{"formula": "gas-phase reaction [La(iPr)3]2 → 2 La(iPr)3", "xc": "a collision-limit estimate on r²SCAN-D4//PBE0-D3(BJ)", "remark": "not checked against measurements", "log10 of an upper bound on the high-pressure rate constant in s⁻¹ at 200 °C": 4.6, "log10 of an upper bound on the high-pressure rate constant in s⁻¹ at 300 °C": 7.3, "log10 of an upper bound on the high-pressure rate constant in s⁻¹ at 400 °C": 9.1}
{"formula": "the gas-phase reaction AgCl(C2H4) → AgCl + C2H4", "xc": "a collision-limit estimate on r²SCAN-D4//PBE0-D3(BJ)", "remark": "not checked against measurements", "log10 of an upper bound on the high-pressure rate constant in s⁻¹ at 200 °C": 2.8, "log10 of an upper bound on the high-pressure rate constant in s⁻¹ at 300 °C": 5.3, "log10 of an upper bound on the high-pressure rate constant in s⁻¹ at 400 °C": 7.0}
{"formula": "gas-phase reaction ScCl3(OH2) → ScCl3 + H2O", "xc": "a collision-limit estimate on r²SCAN-D4//PBE0-D3(BJ)", "remark": "not checked against measurements", "log10 of an upper bound on the high-pressure rate constant in s⁻¹ at 200 °C": 3.1, "log10 of an upper bound on the high-pressure rate constant in s⁻¹ at 300 °C": 5.4, "log10 of an upper bound on the high-pressure rate constant in s⁻¹ at 400 °C": 7.0}
{"formula": "gas-phase reaction W(NtBu)2(NEtMe)2 → W(NtBu)2(NEtMe) + NEtMe", "xc": "a collision-limit estimate on r²SCAN-D4//PBE0-D3(BJ)", "remark": "not checked against measurements", "log10 of an upper bound on the high-pressure rate constant in s⁻¹ at 200 °C": -16.0, "log10 of an upper bound on the high-pressure rate constant in s⁻¹ at 300 °C": -9.5, "log10 of an upper bound on the high-pressure rate constant in s⁻¹ at 400 °C": -5.0}
{"formula": "gas-phase reaction SnCl3(acac) → SnCl2(acac) + Cl", "case": "acac: acetylacetonato", "xc": "a collision-limit estimate on r²SCAN-D4//PBE0-D3(BJ)", "remark": "not checked against measurements", "log10 of an upper bound on the high-pressure rate constant in s⁻¹ at 200 °C": -19.9, "log10 of an upper bound on the high-pressure rate constant in s⁻¹ at 300 °C": -13.5, "log10 of an upper bound on the high-pressure rate constant in s⁻¹ at 400 °C": -8.9}
{"formula": "gas-phase reaction MoMe6 → MoMe5 + Me", "xc": "a collision-limit estimate on CCSD(T)//PBE0-D3(BJ)", "remark": "not checked against measurements", "log10 of an upper bound on the high-pressure rate constant in s⁻¹ at 200 °C": 7.6, "log10 of an upper bound on the high-pressure rate constant in s⁻¹ at 300 °C": 9.8, "log10 of an upper bound on the high-pressure rate constant in s⁻¹ at 400 °C": 11.2}
{"formula": "gas-phase reaction V(iBu)4 → V(iBu)3 + iBu", "xc": "a collision-limit estimate on ωB97M-V//PBE0-D3(BJ)", "remark": "not checked against measurements", "log10 of an upper bound on the high-pressure rate constant in s⁻¹ at 200 °C": 0.2, "log10 of an upper bound on the high-pressure rate constant in s⁻¹ at 300 °C": 3.8, "log10 of an upper bound on the high-pressure rate constant in s⁻¹ at 400 °C": 6.2}
{"formula": "the gas-phase reaction B(OH)2 → B(OH) + OH", "xc": "a collision-limit estimate on ωB97M-V//PBE0-D3(BJ)", "remark": "not checked against measurements", "log10 of an upper bound on the high-pressure rate constant in s⁻¹ at 200 °C": -26.2, "log10 of an upper bound on the high-pressure rate constant in s⁻¹ at 300 °C": -18.5, "log10 of an upper bound on the high-pressure rate constant in s⁻¹ at 400 °C": -13.1}
{"formula": "the gas-phase reaction AlCl(OH)2 → AlCl(OH) + OH", "xc": "a collision-limit estimate on ωB97M(2)//PBE0-D3(BJ)", "remark": "not checked against measurements", "log10 of an upper bound on the high-pressure rate constant in s⁻¹ at 200 °C": -40.6, "log10 of an upper bound on the high-pressure rate constant in s⁻¹ at 300 °C": -30.4, "log10 of an upper bound on the high-pressure rate constant in s⁻¹ at 400 °C": -23.3}
{"formula": "the gas-phase reaction Sn(acac)2 → Sn(acac) + acac", "case": "acac: acetylacetonato", "xc": "a collision-limit estimate on PBE0-D3(BJ)", "remark": "not checked against measurements", "log10 of an upper bound on the high-pressure rate constant in s⁻¹ at 200 °C": -16.3, "log10 of an upper bound on the high-pressure rate constant in s⁻¹ at 300 °C": -9.8, "log10 of an upper bound on the high-pressure rate constant in s⁻¹ at 400 °C": -5.3}
{"formula": "gas-phase reaction LaCp3(AsH3) → LaCp3 + AsH3", "xc": "a collision-limit estimate on ωB97M(2)//PBE0-D3(BJ)", "remark": "not checked against measurements", "log10 of an upper bound on the high-pressure rate constant in s⁻¹ at 200 °C": 12.2, "log10 of an upper bound on the high-pressure rate constant in s⁻¹ at 300 °C": 13.1}
{"formula": "gas-phase reaction [GaH2F]2 → 2 GaH2F", "xc": "a collision-limit estimate on r²SCAN-D4//PBE0-D3(BJ)", "remark": "not checked against measurements", "log10 of an upper bound on the high-pressure rate constant in s⁻¹ at 200 °C": -0.1, "log10 of an upper bound on the high-pressure rate constant in s⁻¹ at 300 °C": 3.1, "log10 of an upper bound on the high-pressure rate constant in s⁻¹ at 400 °C": 5.3}
{"formula": "gas-phase reaction MgCp(tBu) → MgCp + tBu", "xc": "a collision-limit estimate on PBE0-D3(BJ)", "remark": "not checked against measurements", "log10 of an upper bound on the high-pressure rate constant in s⁻¹ at 200 °C": -2.0, "log10 of an upper bound on the high-pressure rate constant in s⁻¹ at 300 °C": 1.6, "log10 of an upper bound on the high-pressure rate constant in s⁻¹ at 400 °C": 4.2}
{"formula": "gas-phase reaction Bi(iBu)Cl2 → BiCl2 + iBu", "xc": "a collision-limit estimate on r²SCAN-D4//PBE0-D3(BJ)", "remark": "not checked against measurements", "log10 of an upper bound on the high-pressure rate constant in s⁻¹ at 200 °C": -0.7, "log10 of an upper bound on the high-pressure rate constant in s⁻¹ at 300 °C": 2.9, "log10 of an upper bound on the high-pressure rate constant in s⁻¹ at 400 °C": 5.5}
{"formula": "gas-phase reaction Co(C2Me2)(CO)2(NO) → Co(CO)2(NO) + butyne", "case": "C2Me2: 2-butyne, butyne: 2-butyne", "xc": "a collision-limit estimate on ωB97M(2)//PBE0-D3(BJ)", "remark": "not checked against measurements; the functionals disagree widely; far from the other functionals", "log10 of an upper bound on the high-pressure rate constant in s⁻¹ at 200 °C": -1.0, "log10 of an upper bound on the high-pressure rate constant in s⁻¹ at 300 °C": 2.4, "log10 of an upper bound on the high-pressure rate constant in s⁻¹ at 400 °C": 4.8}
{"formula": "gas-phase reaction GeMe3(NEtMe) → GeMe2(NEtMe) + Me", "xc": "a collision-limit estimate on PBE0-D3(BJ)", "remark": "not checked against measurements", "log10 of an upper bound on the high-pressure rate constant in s⁻¹ at 200 °C": -15.7, "log10 of an upper bound on the high-pressure rate constant in s⁻¹ at 300 °C": -9.8, "log10 of an upper bound on the high-pressure rate constant in s⁻¹ at 400 °C": -5.6}
{"formula": "gas-phase reaction YCp3(NH2Me) → YCp3 + MeNH2", "xc": "a collision-limit estimate on CCSD(T)//PBE0-D3(BJ)", "remark": "not checked against measurements", "log10 of an upper bound on the high-pressure rate constant in s⁻¹ at 200 °C": 8.4, "log10 of an upper bound on the high-pressure rate constant in s⁻¹ at 300 °C": 10.0, "log10 of an upper bound on the high-pressure rate constant in s⁻¹ at 400 °C": 11.1}
{"formula": "gas-phase reaction Ru(C6H6)(dmbd) → Ru(C6H6) + dmbd", "case": "dmbd: 2,3-dimethylbutadiene", "xc": "a collision-limit estimate on r²SCAN-D4//PBE0-D3(BJ)", "remark": "not checked against measurements", "log10 of an upper bound on the high-pressure rate constant in s⁻¹ at 200 °C": -19.9, "log10 of an upper bound on the high-pressure rate constant in s⁻¹ at 300 °C": -12.9, "log10 of an upper bound on the high-pressure rate constant in s⁻¹ at 400 °C": -8.1}
{"formula": "gas-phase reaction Zn(NH2)(NMe2) → Zn(NMe2) + NH2", "xc": "a collision-limit estimate on CCSD(T)//PBE0-D3(BJ)", "remark": "not checked against measurements", "log10 of an upper bound on the high-pressure rate constant in s⁻¹ at 200 °C": -22.2, "log10 of an upper bound on the high-pressure rate constant in s⁻¹ at 300 °C": -15.2, "log10 of an upper bound on the high-pressure rate constant in s⁻¹ at 400 °C": -10.2}
{"formula": "the gas-phase reaction WCl5(OMe2) → WCl5 + Me2O", "xc": "a collision-limit estimate on r²SCAN-D4//PBE0-D3(BJ)", "remark": "not checked against measurements; spin-orbit coupling is treated only roughly", "log10 of an upper bound on the high-pressure rate constant in s⁻¹ at 200 °C": 9.8, "log10 of an upper bound on the high-pressure rate constant in s⁻¹ at 300 °C": 11.1, "log10 of an upper bound on the high-pressure rate constant in s⁻¹ at 400 °C": 12.1}
{"formula": "gas-phase reaction InCpMe2 → InCpMe + Me", "xc": "a collision-limit estimate on r²SCAN-D4//PBE0-D3(BJ)", "remark": "not checked against measurements", "log10 of an upper bound on the high-pressure rate constant in s⁻¹ at 200 °C": -5.4, "log10 of an upper bound on the high-pressure rate constant in s⁻¹ at 300 °C": -1.2, "log10 of an upper bound on the high-pressure rate constant in s⁻¹ at 400 °C": 1.8}
{"formula": "the gas-phase reaction RhCl2 → RhCl + Cl", "xc": "a collision-limit estimate on CCSD(T)//PBE0-D3(BJ)", "remark": "not checked against measurements; spin-orbit coupling is treated only roughly; the program warned about an electronic state", "log10 of an upper bound on the high-pressure rate constant in s⁻¹ at 200 °C": -12.7, "log10 of an upper bound on the high-pressure rate constant in s⁻¹ at 300 °C": -7.6, "log10 of an upper bound on the high-pressure rate constant in s⁻¹ at 400 °C": -4.0}
{"formula": "the gas-phase reaction [AlMe2Cl]2 → 2 AlMe2Cl", "xc": "a collision-limit estimate on ωB97M(2)//PBE0-D3(BJ)", "remark": "not checked against measurements", "log10 of an upper bound on the high-pressure rate constant in s⁻¹ at 200 °C": 5.5, "log10 of an upper bound on the high-pressure rate constant in s⁻¹ at 300 °C": 7.8, "log10 of an upper bound on the high-pressure rate constant in s⁻¹ at 400 °C": 9.4}
{"formula": "gas-phase reaction Y(tBu)Cl2 → YCl2 + tBu", "xc": "a collision-limit estimate on ωB97M(2)//PBE0-D3(BJ)", "remark": "not checked against measurements", "log10 of an upper bound on the high-pressure rate constant in s⁻¹ at 200 °C": -7.5, "log10 of an upper bound on the high-pressure rate constant in s⁻¹ at 300 °C": -2.8, "log10 of an upper bound on the high-pressure rate constant in s⁻¹ at 400 °C": 0.5}
{"formula": "the gas-phase reaction BiH2(SH) → BiH2 + SH", "xc": "a collision-limit estimate on ωB97M-V//PBE0-D3(BJ)", "remark": "not checked against measurements", "log10 of an upper bound on the high-pressure rate constant in s⁻¹ at 200 °C": -7.7, "log10 of an upper bound on the high-pressure rate constant in s⁻¹ at 300 °C": -3.4, "log10 of an upper bound on the high-pressure rate constant in s⁻¹ at 400 °C": -0.4}
{"formula": "gas-phase reaction HfF3(OH) → HfF2(OH) + F", "xc": "a collision-limit estimate on PBE0-D3(BJ)", "remark": "not checked against measurements", "log10 of an upper bound on the high-pressure rate constant in s⁻¹ at 200 °C": -54.2, "log10 of an upper bound on the high-pressure rate constant in s⁻¹ at 300 °C": -41.8, "log10 of an upper bound on the high-pressure rate constant in s⁻¹ at 400 °C": -33.1}
{"formula": "gas-phase reaction B(NHtBu)3 → B(NHtBu)2 + NHtBu", "xc": "a collision-limit estimate on ωB97M-V//PBE0-D3(BJ)", "remark": "not checked against measurements", "log10 of an upper bound on the high-pressure rate constant in s⁻¹ at 200 °C": -31.8, "log10 of an upper bound on the high-pressure rate constant in s⁻¹ at 300 °C": -22.5, "log10 of an upper bound on the high-pressure rate constant in s⁻¹ at 400 °C": -16.0}
{"formula": "gas-phase reaction Hf(MeCp)H3 → Hf(MeCp)H2 + H", "xc": "a collision-limit estimate on PBE0-D3(BJ)", "remark": "not checked against measurements", "log10 of an upper bound on the high-pressure rate constant in s⁻¹ at 200 °C": -17.8, "log10 of an upper bound on the high-pressure rate constant in s⁻¹ at 300 °C": -11.7, "log10 of an upper bound on the high-pressure rate constant in s⁻¹ at 400 °C": -7.3}
{"formula": "gas-phase reaction SiMe3(vinyl) → SiMe3 + vinyl", "xc": "a collision-limit estimate on CCSD(T)//PBE0-D3(BJ)", "remark": "not checked against measurements", "log10 of an upper bound on the high-pressure rate constant in s⁻¹ at 200 °C": -27.0, "log10 of an upper bound on the high-pressure rate constant in s⁻¹ at 300 °C": -18.9, "log10 of an upper bound on the high-pressure rate constant in s⁻¹ at 400 °C": -13.3}
{"formula": "gas-phase reaction ZrF4(thf) → ZrF4 + THF", "case": "thf: tetrahydrofuran", "xc": "a collision-limit estimate on CCSD(T)//PBE0-D3(BJ)", "remark": "not checked against measurements", "log10 of an upper bound on the high-pressure rate constant in s⁻¹ at 200 °C": 6.4, "log10 of an upper bound on the high-pressure rate constant in s⁻¹ at 300 °C": 8.3, "log10 of an upper bound on the high-pressure rate constant in s⁻¹ at 400 °C": 9.7}
{"formula": "gas-phase reaction InMe2(iPr) → InMe2 + iPr", "xc": "a collision-limit estimate on ωB97M(2)//PBE0-D3(BJ)", "remark": "not checked against measurements", "log10 of an upper bound on the high-pressure rate constant in s⁻¹ at 200 °C": -6.5, "log10 of an upper bound on the high-pressure rate constant in s⁻¹ at 300 °C": -2.0, "log10 of an upper bound on the high-pressure rate constant in s⁻¹ at 400 °C": 1.1}
{"formula": "gas-phase reaction Ga(NHMe)3 → Ga(NHMe)2 + NHMe", "xc": "a collision-limit estimate on ωB97M-V//PBE0-D3(BJ)", "remark": "not checked against measurements", "log10 of an upper bound on the high-pressure rate constant in s⁻¹ at 200 °C": -18.2, "log10 of an upper bound on the high-pressure rate constant in s⁻¹ at 300 °C": -11.6, "log10 of an upper bound on the high-pressure rate constant in s⁻¹ at 400 °C": -7.0}